crystal, symmetry, system, method, remark, result
bare W(110) slab, -, "reaction Mo(CO)6 → Mo(CO)5* + CO* at a full inhibitor layer of butanal (bound by butanal → C4H7O* + ½ H2; 4.0 per nm²), less one molecule per cell,, simulation cell cross-section 1.48 nm²", r2SCAN+rVV10, not checked against measurements, "final-state energy with products adsorbed, relative to reactants at infinite separation -3.42 eV"
α-cristobalite SiO2(101) with 4.9 single silanols per nm², -, "MoOCl4 adsorbed, 1.63 nm² cell, gas at 10 Pa", transition-state theory on ωB97M-V//r2SCAN+rVV10, not checked against measurements, "log10 θ_mol,eq (fractional, non-reactive) at 250 °C -4.9"
clean TiN(100) surface, -, "reaction [C2H2N3]* + Ru(EtCp)2 → EtCp* + [C2H2N3]Ru(EtCp)* (Ru(EtCp)2 = bis(ethylcyclopentadienyl)ruthenium) at a full inhibitor layer of 1,2,4-triazole (bound by triazole → C2H2N3* + ½ H2; 5.6 per nm²), less one molecule per cell,, simulation cell cross-section 1.78 nm²", r2SCAN+rVV10, "not checked against measurements; a lower path may exist; from a constrained structure, not a true saddle", "transition-state energy relative to the separated reactants 4.71 eV; E_TS − E_IS, with the adsorbed state as initial state (IS) 5.63 eV"
amorphous indium zinc oxide (In:Zn = 1:2 in atomic ratio) with interstitial hydrogen, -, "q = 0, d(H–Zn) = 1.66 Å, 1.78 Å, d_min(H···O) = 2.28 Å", r²SCAN, a learned potential made the glass, Bader charge of H -0.24 e
"thermally activated ALD of Ir on the (111) face of iridium by dosing Ir(MeCp)(1,3-cyclohexadiene), then HI and finally H2 in each cycle", -, "doses: 10 Pa for 2 s then 100 Pa for 10 s then 100 Pa for 10 s, with 5 s purges, chd: 1,3-cyclohexadiene", a mean-field microkinetic model on r2SCAN+rVV10//rev-vdW-DF2 (worse than guessing on published processes), "this model missed its lab check; the model has no sink for the precursor's carbon, so any that stays limits growth; self-limited growth", net Ir GPC at 400 °C 1.4 atoms/nm²
amorphous In-Ga-Zn oxide (In:Ga:Zn = 1:1:4), -, "H atom (neighbours Ga at 1.73 Å (which has 3 O), Zn at 1.73 Å (3 O), Zn at 1.96 Å (3 O); nearest O at 2.75 and 2.84 Å) at an O vacancy holding two H (charge 0; as two H on metals; the missing O was bonded to 1 Ga and 2 Zn; nearest metals Zn at 1.8 Å, Zn at 1.9 Å, Ga at 2.4 Å, Zn at 3.3 Å and Ga at 3.3 Å)", HSE06 on r2SCAN geometries, "such values missed their lab check, which had only other elements; a learned potential made the glass", ²H NMR quadrupolar coupling parameter C_Q -0.046 MHz; EFG asymmetry parameter η 0.57
an isolated pair of neutral Na and P atoms, -, "lowest electronic state found, relative to the separate atoms", scalar-relativistic Hartree-Fock, not checked against measurements, energy relative to the separated atoms at R = 0.8 Å 98.91 eV; energy relative to the separated atoms at R = 0.9 Å 62.93 eV; energy relative to the separated atoms at R = 1 Å 42.01 eV; energy relative to the separated atoms at R = 1.1 Å 29.29 eV; energy relative to the separated atoms at R = 1.2 Å 21.20 eV; energy relative to the separated atoms at R = 1.3 Å 15.80 eV
amorphous Ga-Zn-O with Ga:Zn = 1:5, -, "Ga atom (neighbours O at 1.79, 1.84 and 1.85 Å; nearest metal Zn at 2.94 Å; 1.78 Å from the defect) with the most spin in its sphere at an O vacancy (charge +1; the missing O was bonded to 1 Ga and 2 Zn; nearest metals Ga at 1.8 Å, Zn at 1.9 Å, Zn at 2.0 Å, Zn at 3.2 Å and Ga at 3.2 Å)", LAK on r2SCAN geometries, a learned potential made the glass; this form is never the stable one in HSE06, s contribution to the local spin moment in the PAW sphere 0.027 electrons; on-site p spin magnetisation within the PAW radius 0.052 electrons; l = 2 spin population in the atom's PAW augmentation sphere 0.014 electrons
"the aqueous cleavage of the Si-O bond of SiH-O at a corner of the cage Si4O6, whose other corners bear H (a cluster model of hydrogen silsesquioxane) by F⁻", -, "3 further explicit waters, etchant at 1 mol/L, associative path", ωB97M-V/SMD//B3LYP-D4, this method missed its lab check, "complexation free energy at 25 °C (reactant complex minus separated reactants) 43.7 kJ/mol; ΔG of the adduct intermediate with respect to the separate reactants at 25 °C -3.3 kJ/mol; G_rel(TS2) at 25 °C (Si–O bond rupture, isolated reactants = 0) 2.4 kJ/mol; relative Gibbs energy of the post-reaction complex (25 °C, separated reactants as zero) -57.5 kJ/mol"
T-phase (P42/nmc) HfO2 (100) film with 8 layers of metal ions and vacuum on both sides, -, "each surface loses 3 O per 37 Å² cell and gains 2 F per O lost, hkl referred to a 3.6 × 3.6 × 5.2 Å cell", r2SCAN+rVV10, not checked against measurements; it may have no barrier to the lower form; only metastable; the k-mesh can miss a band edge, depth of the valence band maximum below the higher of the two surface vacuum levels 9.98 eV; ionisation potential referenced to the lower of the two faces' vacuum levels 9.80 eV; electron affinity χ on the side with the higher vacuum level 5.06 eV; electron affinity of the surface with the lower vacuum level 4.88 eV; calculated E_gap (counting any surface states) 4.92 eV
amorphous In-Ga-Zn oxide (In:Ga:Zn = 1:3:6), -, "O atom (bonded to 3 Zn at 1.86 to 1.92 Å) (the higher in coupling of 2 such), defect-free, quenched sample 1", r²SCAN, such values missed their lab check; a learned potential made the glass, ¹⁷O quadrupolar coupling constant C_Q 4.51 MHz; EFG asymmetry parameter η 0.53
gaseous TaO2H⁺, -, "doublet, rearranged, cation of: hydridodioxotantalum", ωB97X-D3(BJ), -, Ta partial atomic charge (Hirshfeld) 1.25 e; minimum Hirshfeld atomic charge q(O) -0.27 e; maximum Hirshfeld partial charge among the O atoms -0.24 e; H partial atomic charge (Hirshfeld) 0.26 e; spin population (Hirshfeld) of the tantalum atom 1.01; lowest Hirshfeld atomic spin density among the O atoms -0.01
oxygen vacancy close to the Si(001)–SiO2 interface in structural model 2, -, "depth 3.9 Å in a-SiO2 from interface 1, site with 2 Si bonds, Fermi level at the Si valence-band maximum, referenced to O2 molecules", HSE, one site in one model; not checked against measurements, formation energy of the defect with charge q = 0 5.34 eV
OH-terminated amorphous Al2O3 (7.2 OH nm⁻²), -, "reaction [C2H3O2]* + AlMe2(OiPr) → Me* + [C2H3O2]AlMe(OiPr)* (AlMe2(OiPr) = isopropoxodimethylaluminium) at a full inhibitor layer of acetic acid (bound by AcOH + OH* → C2H3O2* + H2O; 5.4 per nm²), simulation cell cross-section 1.11 nm²", HSE06-D3(BJ)//r2SCAN+rVV10, not checked against measurements; one patch of a glass that a learned potential made; the reference layer relaxed to a lower form; the slab has a lower form, "transition-state energy relative to the separated reactants 0.79 eV; E_TS − E_IS, with the adsorbed state as initial state (IS) 2.24 eV; final-state energy with products adsorbed, relative to reactants at infinite separation 0.21 eV"
gas-phase reaction Ru(CH2CHCH2)2(cod) → Ru(CH2CHCH2)(cod) + CH2CHCH2, -, "cod: 1,5-cyclooctadiene", a collision-limit estimate on ωB97M(2)//PBE0-D3(BJ) with Lindemann falloff, not checked against measurements; far from the other functionals, "log10 of an upper bound on the rate constant in s⁻¹ at 300 °C, in 100 Pa of N2 -5.2"
Lu5Ni2In4, Pbam, "r2SCAN structure, axes c < a < b", r2SCAN + SOC, -, ballistic conductance per unit area across the (001) plane 0.455 ×10¹⁵ S/m²; ballistic conductance per unit area across the (100) plane 0.277 ×10¹⁵ S/m²; ballistic conductance per unit area across the (010) plane 0.187 ×10¹⁵ S/m²; ballistic conductance per unit area across the (110) plane 0.270 ×10¹⁵ S/m²; ballistic conductance per unit area across the (101) plane 0.463 ×10¹⁵ S/m²; ballistic conductance per unit area across the (011) plane 0.455 ×10¹⁵ S/m²
interstitial C at the Σ3 (112)[1-10] symmetric tilt grain boundary in CsCl-type NiAl, -, one solute atom per 0.80 nm², r²SCAN, not checked against measurements, "minimum segregation energy over all sites, referenced to an interstitial site in bulk NiAl (negative = attractive) -1.19 eV"
unmodified copper (100), -, "ordered monolayer of the thiol C11H24S (R-SH → RS* + ½ H2, R = undecyl), 4.51 molecules/nm², 2 per cell", rev-vdW-DF2, this kind of calculation missed its lab check; without the metal adatoms that real thiolates bind; such tilts were far too large, mean chain tilt from the substrate normal 36 deg
gas-phase dissociative electron attachment e⁻ + MoCl4(OMe) → MoCl4⁻ + OCH3, -, -, PBE0-D3(BJ)//ωB97X-D3(BJ), not checked against measurements, thermochemical threshold at 0 K -0.58 eV
P at the coincidence interface of Ir(111) with Si-terminated 3C-SiC(111), -, "one solute atom per 0.77 nm², matched at 4:3 surface cells, rotated by 30°, SiC strained by 1.9% and 1.9%", r²SCAN, "not checked against measurements; an idealized interface, with no sites tried inside the SiC", "solute binding energy at the most stable site relative to a substitutional site in bulk Ir, negative if bound -1.48 eV"
CH3CHCHC(CH3)O(ads) on IrAl(110) with Al/Ir termination, -, -, rev-vdW-DF2, this method missed its lab check, "chemisorption or physisorption energy (negative if bound) -1.92 eV; formation energy E_f with respect to gaseous CH4, H2O and H2 3.48 eV"
amorphous indium zinc oxide (In:Zn = 1:5 in atomic ratio) with interstitial hydrogen, -, -, HSE, a learned potential made the glass; not checked against measurements, "standard deviation among sites of the lowest single-hop oxygen-to-oxygen proton hopping barrier, charge state +1 0.21 eV"
"Ru–CH2CHCHCH bond cleavage in adsorbed Ru(CH2CHCHCH), giving Ru* + CH2CHCHCH*, on Ru(0001)", -, -, r2SCAN+rVV10//rev-vdW-DF2, this method puts whole depositions too far uphill, "energy change of the surface reaction, each species adsorbed on its own -0.22 eV"
"atomic N adsorbed on Si(111), with one CH3 on each top Si atom", -, coverage 0.87 per nm², rev-vdW-DF2//r2SCAN+rVV10, not checked against measurements; a bond of the surface opens, "E_slab+ads − E_slab − E_ads,free -4.10 eV; E_ads (vs. ½ N2) 1.05 eV"